SiHF₃ adsorbed on the Co/Si-terminated CoSi(100) surface by RPBE//rev-vdW-DF2 (remark: the same calculation in rev-vdW-DF2 missed its lab check) => binding energy to the surface (negative if bound) -0.60 eV, ΔE_f (vs. HF(g), SiH₄(g), H₂(g)) -4.12 eV
scission of surface-bound AlH(CH₂CHCH₂) into surface-bound AlH and CH₂CHCH₂ on the Al/Ir termination of IrAl(110) by rev-vdW-DF2 (remark: this method missed its lab check) => forward activation barrier from the adsorbed reactant 0.52 eV
amorphous In-Ga-Zn oxide (In:Ga:Zn = 2:1:1), O atom (bonded to 2 In and 1 Ga; 2.52 Å from the defect) at an O vacancy holding one H (charge +1; as H on metal; the missing O was bonded to 2 Ga and 1 Zn; nearest metals Ga at 1.8 Å, Zn at 1.9 Å, Ga at 2.6 Å, Ga at 2.7 Å and Ga at 3.7 Å) by LAK on r²SCAN geometries (remark: such values missed their lab check; a learned potential made the glass) => ¹⁷O quadrupolar coupling constant C_Q 5.02 MHz
amorphous In-Ga-Zn oxide (In:Ga:Zn = 3:1:1), O atom (bonded to 2 In and 1 Zn; to 2 In and 2 Zn without the defect; 3.21 Å from the defect) at interstitial H (charge -1; as a hydroxyl; nearest metals In at 2.5 Å, Zn at 2.7 Å, In at 2.7 Å, In at 2.8 Å and Zn at 3.1 Å) by DFT (r2SCAN) (remark: not checked against measurements; a learned potential made the glass; it may ionize in a larger cell; metals trap two of the electrons, and in HSE06 such forms are almost never as stable as charge +1; without the cell's charged background, about 0.2 eV higher per unit of positive charge; with the core hole its sign may differ) => initial-state O 1s core-level binding energy shift relative to the O average in the defect-free film -0.59 eV, initial-state contribution to the O 1s binding energy shift, referenced to the same atom with no defect present -0.90 eV
Ti_ads on free-standing monolayer puckered SnS by dielectric-dependent range-separated hybrid r²SCAN (remark: a further charge may be stable) => highest stable charge state 2 e, lowest stable charge state -1 e
the reaction Mo(CH2CHCH2)Cp(CO)2* + O* → Mo(CH2CHCH2)(CO)2* + cyclo[CH(O)CHCHCHCH]* on Mo(321) by harmonic transition-state theory on rev-vdW-DF2 (remark: this method missed its lab check on barriers; the barrier may be far too high, as the path may not begin at the reactant's lowest pose; only an estimate, as no saddle converged) => log10 k_fwd (s⁻¹ per site, unit coverages) at 200 °C -29.3, log10 k_fwd (s⁻¹ per site, unit coverages) at 300 °C -21.7, log10 k_fwd (s⁻¹ per site, unit coverages) at 400 °C -16.4, log10(k_rev/s⁻¹) at 300 °C, per site at unit coverages -17.5
amorphous InGaZnO4 (cooled at 270 K/ps), O atom (bonded to 2 In, 1 Ga and 1 Zn; 2.78 Å from the defect) at an O vacancy holding one H (charge -1; as H on metal; the missing O was bonded to 1 In and 3 Zn; nearest metals In at 1.6 Å, In at 1.8 Å, Zn at 2.0 Å, Zn at 3.6 Å and In at 3.9 Å) by LAK on r²SCAN geometries (remark: such values missed their lab check; a learned potential made the glass; metals trap two of the electrons, and in HSE06 such forms are almost never as stable as charge +1; includes a lasting rearrangement of the glass; the sign means little, as η is near 1) => ¹⁷O quadrupolar coupling constant C_Q 3.33 MHz
electron-impact dissociative attachment of AlFI gas forming AlF and I⁻ by PBE0-D3(BJ)//ωB97X-D3(BJ) (remark: not checked against measurements) => reaction threshold energy from thermochemistry at 0 K -1.33 eV
gaseous Ir(acac)(cod), name: (acetylacetonato)(1,5-cyclooctadiene)iridium by ωB97X-D3(BJ) => net Hirshfeld charge on the Ir atom 0.20 e, q_Hirshfeld(acac) -0.13 e, Hirshfeld charge on the 1,5-cyclooctadiene ligand -0.07 e
S at the (10-11)[1-210] symmetric tilt grain boundary in hcp Ru, one solute atom per 0.66 nm² by DFT (r2SCAN) (remark: only its sign was checked against measurements) => Rice-Wang change in work of separation per solute atom, solute at its most stable site on either fracture surface (negative if embrittling) -4.16 eV, change in work of separation per area, solute in the most favourable surface site on either side of the fracture -1.01 J m-2
O vacancy with added H near the interface of orthorhombic Hf0.5Zr0.5O2(100) on amorphous SiO2, 0.7 Å into the orthorhombic Hf0.5Zr0.5O2 from interface 1 by hybrid DFT (HSE06) (remark: one site in one model; shallow levels aren't counted; the passivant doesn't stay bonded at the defect; includes a wider rearrangement of the stack; its depth differs with its charge) => most stable charge state for E_F at the valence band maximum of orthorhombic Hf₀.₅Zr₀.₅O₂ 3 e, favored charge state at E_F = E_C of orthorhombic Hf₀.₅Zr₀.₅O₂ 0.00 e
Ti at the coincidence interface of Ru(0001) with Ti(0001), substituting on the most compressed Ru site, one solute atom per 1.01 nm², matched at 16:13 surface cells, rotated by 13.9°, Ti strained by 2.2% and 2.2% by DFT (r2SCAN) (remark: not checked against measurements; an idealized interface, with no sites tried inside the Ti) => dopant or impurity segregation energy, bulk Ru substitutional site as zero (negative if trapped) -0.09 eV
gas-phase dissociative ionization e⁻ + pyrrolidine → NC4H8⁺ (rearranged) + H + 2 e⁻ by r²SCAN-D4//ωB97X-D3(BJ) => reaction threshold energy from thermochemistry at 0 K 8.97 eV
amorphous SiO2 with 4.1 OH per nm², etch step (*O)3SiCl + HF(g) → (*O)2SiClF + *OH (HF breaking the Si-O back bond), at the Si that starts bonded to O at 1.61, O at 1.63, O at 1.64 and Cl at 2.01 Å, whose 1.64 Å bond breaks, 1.45 nm² cell by r²SCAN+rVV10 (remark: one patch of a glass that a learned potential made; one site of one small amorphous model; the surface is metastable, as it has a lower form) => interatomic distance between the newly bonded Si and F atoms in the product 1.59 Å, interatomic distance between the newly bonded O and H atoms in the product 0.96 Å
neutral In atom interacting with a neutral Ta atom in vacuum, lowest electronic state found, relative to the separate atoms by scalar-relativistic LDA (remark: not checked against measurements; lacks spin-orbit coupling, which matters here) => interatomic potential at 1.8 Å 7.699 eV, interatomic potential at 2 Å 1.855 eV, interatomic potential at 2.2 Å -0.639 eV, interatomic potential at 2.4 Å -1.961 eV, interatomic potential at 2.6 Å -2.522 eV
non-crystalline In-Zn oxide of metal composition In:Zn = 5:1, In atom (neighbours O at 2.07, 2.10, 2.11, 2.23 and 2.36 Å; nearest metal In at 3.10 Å; 1.95 Å from the defect) at an O vacancy (charge +2; the missing O was bonded to 2 In and 1 Zn; nearest metals In at 1.9 Å, Zn at 2.0 Å, In at 2.2 Å, In at 3.0 Å and In at 3.2 Å) by DFT (r2SCAN) (remark: not checked against measurements; a learned potential made the glass; the structure isn't a minimum in HSE06; without the cell's charged background, about 0.2 eV higher per unit of positive charge; with the core hole its sign may differ) => initial-state In 1s core-level binding energy shift relative to the In average in the defect-free film 0.32 eV, initial-state contribution to the In 1s binding energy shift, referenced to the same atom with no defect present 0.55 eV